Calculated properties

When Na2 S1 Se1 Sr1 in P-3m1 (4:4 superlattice) is calculated with PET-OMat-S (machine-learned potential), the energy of formation is -1.47 eV per atom.

We ran TPSS on Au1 Mg1 Pt1 Ta1 in P4/mmm (2:2 superlattice) and found that its energy of formation is -0.47 eV per atom.

We ran BEEF-vdW on Co2 Cu2 Nb1 Ti1 in P-3m1 and found that its energy of formation is 0.01 eV per atom.

When Hf1 N2 Zr1 in P63/mmc is calculated with r2SCAN meta-GGA, the energy of formation is -2.05 eV per atom.

We ran DFT-LDA on NbNi in P4/mmm (remark: doubtful: it includes the strain energy of another functional's geometry) and found that its energy of formation is -0.16 eV per atom. Experimentally, NbNi (phase not stated) has a formation enthalpy of -45.2 kJ/mol.

We ran HSE06 hybrid DFT on Au2 Ba1 P2 Sr1 in I-4m2 (1:1 superlattice) (remark: doubtful: it includes the strain energy of another functional's geometry) and found that its energy of formation is -0.87 eV per atom.

When full-Heusler Sr2AuBi is calculated with PBEsol+D3(BJ) (remark: doubtful: it includes the strain energy of another functional's geometry), the energy of formation is -0.90 eV per atom.

We ran PBEsol+D3 on Ba3 O2 Sn2 Sr3 in R-3m (1:1 superlattice) and found that its energy of formation is -1.55 eV per atom.

We ran DFT-LDA on Bi2 Cl2 O4 Pb1 Sn1 in Amm2 (remark: doubtful: it includes the strain energy of another functional's geometry) and found that its energy of formation is -1.50 eV per atom.

We ran DFT (PBEsol) on In1 Ti3 in Pmmn and found that its energy of formation is -0.17 eV per atom.

When Ge2 La1 Pt1 in Cmcm is calculated with optB86b-vdW (remark: doubtful: it includes the strain energy of another functional's geometry), the energy of formation is -0.96 eV per atom.

We ran r2SCAN meta-GGA on Ge1 Ir2 Sn1 in P-3m1 (4:4 superlattice) and found that its energy of formation is -0.24 eV per atom.